First-principles data

Calculations on a Zn atom (in ClZn; bonded to Cl, and to 3 Cu of the surface) of reacted ZnCl2 (split into ClZn (on Cu) and Cl (on Cu)) on pristine copper (111) substrate (surface coverage 1.14 nm⁻²) with r2SCAN+rVV10 (remark: other products may be lower) yield a Zn–Cl bond length of 2.10 angstrom, a distance from Zn to the nearest surface Cu atom of 2.44 angstrom, a longest Zn–Cu bond length to the surface of 2.47 angstrom and a height above the topmost non-hydrogen atom of the adsorbate-free surface of 2.0 angstrom. With r2SCAN+rVV10, we obtain for a Zn atom (bonded to 2 Cl) of gaseous zinc dichloride (ZnCl2) (isolated-molecule calculation) a Zn–Cl bond length of 2.05 angstrom.